Calculated properties

HSE06 + Boltzmann transport with a constant relaxation time gives Cu3Au-type Pt3Zn (r2SCAN structure) (remark: the same calculation in r2SCAN missed its lab check on Hall coefficients for a constant mean free path) an ordinary R_H at 295 K (low-field limit, negative if electron-like) of 0.682 ×10⁻¹⁰ m³/C.
HSE06 + Boltzmann transport with a constant relaxation time gives Lu3Ni7B2 (P6_3/mmc) (r2SCAN structure) (remark: the same calculation in r2SCAN missed its lab check on Hall coefficients for a constant mean free path) a weak-field ordinary Hall coefficient at 295 K with the magnetic field along the a axis of -3.45 ×10⁻¹⁰ m³/C, a low-field ordinary Hall coefficient R_H at 295 K for B ∥ c of -4.76 ×10⁻¹⁰ m³/C and a direction-averaged ordinary low-field Hall coefficient R_H at 295 K (negative for electrons) of -3.89 ×10⁻¹⁰ m³/C.
r2SCAN + Boltzmann transport with electron-phonon scattering gives anti-CdI2-type silver subfluoride (remark: this method missed its lab check on Hall coefficients for a constant mean free path; so anisotropic that a polycrystal's value can lie far from the mean) a weak-field ordinary Hall coefficient at 295 K with the magnetic field along the a axis of -6.16 ×10⁻¹⁰ m³/C, a low-field ordinary Hall coefficient R_H at 295 K for B ∥ c of -2.58 ×10⁻¹⁰ m³/C, a direction-averaged ordinary low-field Hall coefficient R_H at 295 K (negative for electrons) of -4.96 ×10⁻¹⁰ m³/C and a μ_Hall (295 K, e-ph scattering only, from direction-averaged quantities) of 33 cm²/Vs.
HSE06 + Boltzmann transport with a constant mean free path predicts that YTe2 (P4/nmm) (r2SCAN structure) (remark: the same calculation in r2SCAN missed its lab check; without dispersion, so weakly bound layers or chains may lie too far apart; may not be converged; so anisotropic that a polycrystal's value can lie far from the mean; numerically unsure, as it hardly conducts in one direction) has a weak-field ordinary Hall coefficient at 295 K with the magnetic field along the a axis of -4.44 ×10⁻¹⁰ m³/C, a low-field ordinary Hall coefficient R_H at 295 K for B ∥ c of 0.000 ×10⁻¹⁰ m³/C and a direction-averaged ordinary low-field Hall coefficient R_H at 295 K (negative for electrons) of -2.96 ×10⁻¹⁰ m³/C.
HSE06 + Boltzmann transport with a constant relaxation time predicts that Sn4As3 (R-3m) (r2SCAN structure) (remark: the same calculation in r2SCAN missed its lab check on Hall coefficients for a constant mean free path; without dispersion, so weakly bound layers or chains may lie too far apart; the mean Hall coefficient's sign depends on the scattering that is assumed) has a weak-field ordinary Hall coefficient at 295 K with the magnetic field along the a axis of -1.56 ×10⁻¹⁰ m³/C, a low-field ordinary Hall coefficient R_H at 295 K for B ∥ c of -3.50 ×10⁻¹⁰ m³/C and a direction-averaged ordinary low-field Hall coefficient R_H at 295 K (negative for electrons) of -2.20 ×10⁻¹⁰ m³/C.
r2SCAN + Boltzmann transport with a constant mean free path gives L11 PtCu (R-3m) (r2SCAN structure) (remark: this method missed its lab check; the mean Hall coefficient's sign depends on the scattering that is assumed; the bands' parts of the mean Hall coefficient nearly cancel, so unequal scattering could change even its sign; so anisotropic that a polycrystal's value can lie far from the mean) a weak-field ordinary Hall coefficient at 295 K with the magnetic field along the a axis of -0.445 ×10⁻¹⁰ m³/C, a low-field ordinary Hall coefficient R_H at 295 K for B ∥ c of 0.628 ×10⁻¹⁰ m³/C and a direction-averaged ordinary low-field Hall coefficient R_H at 295 K (negative for electrons) of -0.087 ×10⁻¹⁰ m³/C.
HSE06 + Boltzmann transport with a constant relaxation time gives Rh2Ga9 (Pc) (r2SCAN structure, axes b < a < c) (remark: the same calculation in r2SCAN missed its lab check on Hall coefficients for a constant mean free path) a direction-averaged ordinary low-field Hall coefficient R_H at 295 K (negative for electrons) of -1.68 ×10⁻¹⁰ m³/C.
HSE06 + Boltzmann transport with a constant relaxation time predicts that La3Nb2N6 (I4/mmm) (r2SCAN structure) (remark: the same calculation in r2SCAN missed its lab check on Hall coefficients for a constant mean free path; so anisotropic that a polycrystal's value can lie far from the mean; numerically unsure, as it hardly conducts in one direction) has a weak-field ordinary Hall coefficient at 295 K with the magnetic field along the a axis of -8.60 ×10⁻¹⁰ m³/C, a low-field ordinary Hall coefficient R_H at 295 K for B ∥ c of -12.0 ×10⁻¹⁰ m³/C and a direction-averaged ordinary low-field Hall coefficient R_H at 295 K (negative for electrons) of -9.74 ×10⁻¹⁰ m³/C.
LAK + Boltzmann transport with a constant mean free path predicts that RhBe (Pm-3m) (r2SCAN structure) (remark: the same calculation in r2SCAN missed its lab check) has an ordinary R_H at 295 K (low-field limit, negative if electron-like) of 1.42 ×10⁻¹⁰ m³/C.
LAK + Boltzmann transport with a constant relaxation time gives LaRh2Si2 (I4/mmm) (r2SCAN structure) (remark: the same calculation in r2SCAN missed its lab check on Hall coefficients for a constant mean free path; a component's sign depends on the scattering that is assumed) a weak-field ordinary Hall coefficient at 295 K with the magnetic field along the a axis of 5.75 ×10⁻¹⁰ m³/C, a low-field ordinary Hall coefficient R_H at 295 K for B ∥ c of 2.67 ×10⁻¹⁰ m³/C and a direction-averaged ordinary low-field Hall coefficient R_H at 295 K (negative for electrons) of 4.72 ×10⁻¹⁰ m³/C.
r2SCAN + Boltzmann transport with a constant mean free path gives L21 Ni2ZnGe (r2SCAN structure) (remark: this method missed its lab check) an ordinary R_H at 295 K (low-field limit, negative if electron-like) of 0.501 ×10⁻¹⁰ m³/C.
r2SCAN + spin-orbit coupling + Boltzmann transport with a constant mean free path predicts that Ta2PdSe6 (C2/m) (r2SCAN structure, axes b < c < a) (remark: the same calculation in r2SCAN missed its lab check; without dispersion, so weakly bound layers or chains may lie too far apart; the mean Hall coefficient's sign depends on the scattering that is assumed; so anisotropic that a polycrystal's value can lie far from the mean; numerically unsure, as it hardly conducts in one direction) has a direction-averaged ordinary low-field Hall coefficient R_H at 295 K (negative for electrons) of 2.52 ×10⁻¹⁰ m³/C.
HSE06 + Boltzmann transport with a constant relaxation time gives La3B2N4 (Immm) (r2SCAN structure, axes a < b < c) (remark: the same calculation in r2SCAN missed its lab check on Hall coefficients for a constant mean free path; a component's sign depends on the scattering that is assumed; so anisotropic that a polycrystal's value can lie far from the mean) a weak-field ordinary Hall coefficient at 295 K with the magnetic field along the a axis of -16.5 ×10⁻¹⁰ m³/C, a normal Hall coefficient at 295 K (low field along b, negative for n-type conduction) of 8.10 ×10⁻¹⁰ m³/C, a low-field ordinary Hall coefficient R_H at 295 K for B ∥ c of -1.77 ×10⁻¹⁰ m³/C and a direction-averaged ordinary low-field Hall coefficient R_H at 295 K (negative for electrons) of -3.41 ×10⁻¹⁰ m³/C.
r2SCAN + Boltzmann transport with a constant mean free path predicts that La10Si8O3 (P6/mmm) (r2SCAN structure) (remark: this method missed its lab check; the bands' parts of the mean Hall coefficient nearly cancel, so unequal scattering could change even its sign) has a weak-field ordinary Hall coefficient at 295 K with the magnetic field along the a axis of -1.03 ×10⁻¹⁰ m³/C, a low-field ordinary Hall coefficient R_H at 295 K for B ∥ c of -11.3 ×10⁻¹⁰ m³/C and a direction-averaged ordinary low-field Hall coefficient R_H at 295 K (negative for electrons) of -4.47 ×10⁻¹⁰ m³/C.
PBEsol + Boltzmann transport with a constant mean free path predicts that Ta3Ru5B2 (P4/mbm) (r2SCAN structure) (remark: the same calculation in r2SCAN missed its lab check; so anisotropic that a polycrystal's value can lie far from the mean) has a weak-field ordinary Hall coefficient at 295 K with the magnetic field along the a axis of -5.55 ×10⁻¹⁰ m³/C, a low-field ordinary Hall coefficient R_H at 295 K for B ∥ c of 110 ×10⁻¹⁰ m³/C and a direction-averaged ordinary low-field Hall coefficient R_H at 295 K (negative for electrons) of 32.9 ×10⁻¹⁰ m³/C.
PBEsol + Boltzmann transport with a constant relaxation time predicts that CaRh2Si2 (I4/mmm) (r2SCAN structure) (remark: the same calculation in r2SCAN missed its lab check on Hall coefficients for a constant mean free path; the mean Hall coefficient's sign depends on the scattering that is assumed) has a weak-field ordinary Hall coefficient at 295 K with the magnetic field along the a axis of 3.40 ×10⁻¹⁰ m³/C, a low-field ordinary Hall coefficient R_H at 295 K for B ∥ c of -0.623 ×10⁻¹⁰ m³/C and a direction-averaged ordinary low-field Hall coefficient R_H at 295 K (negative for electrons) of 2.06 ×10⁻¹⁰ m³/C.
HSE06 + Boltzmann transport with a constant relaxation time predicts that Lu5Si3C (P6_3/mcm) (r2SCAN structure) (remark: the same calculation in r2SCAN missed its lab check on Hall coefficients for a constant mean free path; a component's sign depends on the scattering that is assumed; so anisotropic that a polycrystal's value can lie far from the mean) has a weak-field ordinary Hall coefficient at 295 K with the magnetic field along the a axis of 14.6 ×10⁻¹⁰ m³/C, a low-field ordinary Hall coefficient R_H at 295 K for B ∥ c of -3.05 ×10⁻¹⁰ m³/C and a direction-averaged ordinary low-field Hall coefficient R_H at 295 K (negative for electrons) of 8.69 ×10⁻¹⁰ m³/C.
LAK + Boltzmann transport with a constant mean free path gives La3Ni4Si4 (Immm) (r2SCAN structure, axes a < b < c) (remark: the same calculation in r2SCAN missed its lab check; a component's sign depends on the scattering that is assumed) a weak-field ordinary Hall coefficient at 295 K with the magnetic field along the a axis of 1.50 ×10⁻¹⁰ m³/C, a normal Hall coefficient at 295 K (low field along b, negative for n-type conduction) of 3.85 ×10⁻¹⁰ m³/C, a low-field ordinary Hall coefficient R_H at 295 K for B ∥ c of 0.427 ×10⁻¹⁰ m³/C and a direction-averaged ordinary low-field Hall coefficient R_H at 295 K (negative for electrons) of 1.93 ×10⁻¹⁰ m³/C.
HSE06 + Boltzmann transport with a constant mean free path predicts that BaMo3Se3 (P6_3/m) (r2SCAN structure) (remark: the same calculation in r2SCAN missed its lab check; the mean Hall coefficient's sign depends on the scattering that is assumed; may not be converged; so anisotropic that a polycrystal's value can lie far from the mean; numerically unsure, as it hardly conducts in one direction) has a weak-field ordinary Hall coefficient at 295 K with the magnetic field along the a axis of -12.1 ×10⁻¹⁰ m³/C, a low-field ordinary Hall coefficient R_H at 295 K for B ∥ c of -182 ×10⁻¹⁰ m³/C and a direction-averaged ordinary low-field Hall coefficient R_H at 295 K (negative for electrons) of -68.8 ×10⁻¹⁰ m³/C.
r2SCAN + spin-orbit coupling + Boltzmann transport with a constant mean free path gives B2 PdIn (r2SCAN structure) (remark: the same calculation in r2SCAN missed its lab check) an ordinary R_H at 295 K (low-field limit, negative if electron-like) of 0.652 ×10⁻¹⁰ m³/C.
r2SCAN + spin-orbit coupling + Boltzmann transport with a constant relaxation time predicts that LaPd2Al2 (P4/nmm) (r2SCAN structure) (remark: the same calculation in r2SCAN missed its lab check on Hall coefficients for a constant mean free path; the mean Hall coefficient's sign depends on the scattering that is assumed; so anisotropic that a polycrystal's value can lie far from the mean) has a weak-field ordinary Hall coefficient at 295 K with the magnetic field along the a axis of 0.851 ×10⁻¹⁰ m³/C, a low-field ordinary Hall coefficient R_H at 295 K for B ∥ c of 1.99 ×10⁻¹⁰ m³/C and a direction-averaged ordinary low-field Hall coefficient R_H at 295 K (negative for electrons) of 1.23 ×10⁻¹⁰ m³/C.
r2SCAN + Boltzmann transport with a constant mean free path gives La4Si4I3 (C2/m) (r2SCAN structure, axes b < c < a) (remark: this method missed its lab check; without dispersion, so weakly bound layers or chains may lie too far apart; may not be converged; the bands' parts of the mean Hall coefficient nearly cancel, so unequal scattering could change even its sign; so anisotropic that a polycrystal's value can lie far from the mean; numerically unsure, as it hardly conducts in one direction) a direction-averaged ordinary low-field Hall coefficient R_H at 295 K (negative for electrons) of -13.1 ×10⁻¹⁰ m³/C.
LAK + Boltzmann transport with a constant relaxation time predicts that YCuSi (P6_3/mmc) (r2SCAN structure) (remark: the same calculation in r2SCAN missed its lab check on Hall coefficients for a constant mean free path; the mean Hall coefficient's sign depends on the scattering that is assumed) has a weak-field ordinary Hall coefficient at 295 K with the magnetic field along the a axis of 13.2 ×10⁻¹⁰ m³/C, a low-field ordinary Hall coefficient R_H at 295 K for B ∥ c of 21.6 ×10⁻¹⁰ m³/C and a direction-averaged ordinary low-field Hall coefficient R_H at 295 K (negative for electrons) of 16.0 ×10⁻¹⁰ m³/C.
PBEsol + Boltzmann transport with a constant mean free path predicts that RhTe2 (Pa-3) (r2SCAN structure) (remark: the same calculation in r2SCAN missed its lab check) has an ordinary R_H at 295 K (low-field limit, negative if electron-like) of -1.86 ×10⁻¹⁰ m³/C.
r2SCAN + spin-orbit coupling + Boltzmann transport with a constant mean free path predicts that tantalum monoboride (Cmcm) (r2SCAN structure, axes c < a < b) (remark: the same calculation in r2SCAN missed its lab check) has a weak-field ordinary Hall coefficient at 295 K with the magnetic field along the a axis of -6.78 ×10⁻¹⁰ m³/C, a normal Hall coefficient at 295 K (low field along b, negative for n-type conduction) of -4.53 ×10⁻¹⁰ m³/C, a low-field ordinary Hall coefficient R_H at 295 K for B ∥ c of -10.7 ×10⁻¹⁰ m³/C and a direction-averaged ordinary low-field Hall coefficient R_H at 295 K (negative for electrons) of -7.33 ×10⁻¹⁰ m³/C.
LAK + Boltzmann transport with a constant relaxation time predicts that Sc3P2 (Pnma) (r2SCAN structure, axes b < a < c) (remark: the same calculation in r2SCAN missed its lab check on Hall coefficients for a constant mean free path; the mean Hall coefficient's sign depends on the scattering that is assumed; so anisotropic that a polycrystal's value can lie far from the mean) has a weak-field ordinary Hall coefficient at 295 K with the magnetic field along the a axis of -0.487 ×10⁻¹⁰ m³/C, a normal Hall coefficient at 295 K (low field along b, negative for n-type conduction) of 5.74 ×10⁻¹⁰ m³/C, a low-field ordinary Hall coefficient R_H at 295 K for B ∥ c of -1.30 ×10⁻¹⁰ m³/C and a direction-averaged ordinary low-field Hall coefficient R_H at 295 K (negative for electrons) of 1.32 ×10⁻¹⁰ m³/C.
r2SCAN + Boltzmann transport with a constant relaxation time gives La4C5Cl2 (C2/m) (r2SCAN structure, axes b < c < a) (remark: this method missed its lab check on Hall coefficients for a constant mean free path) a direction-averaged ordinary low-field Hall coefficient R_H at 295 K (negative for electrons) of -8.17 ×10⁻¹⁰ m³/C.
LAK + Boltzmann transport with a constant mean free path predicts that Zr3As2 (Pnma) (r2SCAN structure, axes b < c < a) (remark: the same calculation in r2SCAN missed its lab check; a component's sign depends on the scattering that is assumed) has a weak-field ordinary Hall coefficient at 295 K with the magnetic field along the a axis of 0.681 ×10⁻¹⁰ m³/C, a normal Hall coefficient at 295 K (low field along b, negative for n-type conduction) of -17.9 ×10⁻¹⁰ m³/C, a low-field ordinary Hall coefficient R_H at 295 K for B ∥ c of 8.14 ×10⁻¹⁰ m³/C and a direction-averaged ordinary low-field Hall coefficient R_H at 295 K (negative for electrons) of -3.02 ×10⁻¹⁰ m³/C.
PBEsol + Boltzmann transport with a constant mean free path predicts that α-thallium (r2SCAN structure) (remark: the same calculation in r2SCAN missed its lab check) has a weak-field ordinary Hall coefficient at 295 K with the magnetic field along the a axis of -1.11 ×10⁻¹⁰ m³/C, a low-field ordinary Hall coefficient R_H at 295 K for B ∥ c of -1.59 ×10⁻¹⁰ m³/C and a direction-averaged ordinary low-field Hall coefficient R_H at 295 K (negative for electrons) of -1.27 ×10⁻¹⁰ m³/C.
LAK + Boltzmann transport with a constant relaxation time predicts that RhBi2 (P21/c) (r2SCAN structure, axes b < a < c) (remark: the same calculation in r2SCAN missed its lab check on Hall coefficients for a constant mean free path; so anisotropic that a polycrystal's value can lie far from the mean) has a direction-averaged ordinary low-field Hall coefficient R_H at 295 K (negative for electrons) of -1.43 ×10⁻¹⁰ m³/C.
PBEsol + Boltzmann transport with electron-phonon scattering predicts that NiAs-type NbS (P63/mmc) (remark: the same calculation in r2SCAN missed its lab check on Hall coefficients for a constant mean free path; the lattice has imaginary phonons at 295 K in one or more functionals; may not be converged) has a weak-field ordinary Hall coefficient at 295 K with the magnetic field along the a axis of -1.54 ×10⁻¹⁰ m³/C, a low-field ordinary Hall coefficient R_H at 295 K for B ∥ c of -0.790 ×10⁻¹⁰ m³/C, a direction-averaged ordinary low-field Hall coefficient R_H at 295 K (negative for electrons) of -1.29 ×10⁻¹⁰ m³/C and a μ_Hall (295 K, e-ph scattering only, from direction-averaged quantities) of 3.8 cm²/Vs.
r2SCAN + spin-orbit coupling + Boltzmann transport with a constant relaxation time gives face-centered tetragonal indium (r2SCAN structure) (remark: the same calculation in r2SCAN missed its lab check on Hall coefficients for a constant mean free path; the mean Hall coefficient's sign depends on the scattering that is assumed) a weak-field ordinary Hall coefficient at 295 K with the magnetic field along the a axis of -0.365 ×10⁻¹⁰ m³/C, a low-field ordinary Hall coefficient R_H at 295 K for B ∥ c of 0.255 ×10⁻¹⁰ m³/C and a direction-averaged ordinary low-field Hall coefficient R_H at 295 K (negative for electrons) of -0.158 ×10⁻¹⁰ m³/C.